DFT results

With r2SCAN+U, we obtain for a neutral O vacancy in YFeGe2O7 [C2/m] a change of the net moment by a vacancy of 0.00 μB.